formula & space group & system & method & distance between the Ta-Al neighbours that the load stretches most (at 17.5% shear strain) [Å] & distance between the Ta-Al neighbours that the load stretches most (at 21% shear strain) [Å] \\
\hline
Al$_{3}$Ta & I4/mmm, tetragonal & D022 structure, under a constant hydrostatic pressure of 8 GPa, in shear on (001) along [010], other stresses relaxed, stress and strain counted from the hydrostatic state & r²SCAN & 3.158 & 3.244 \\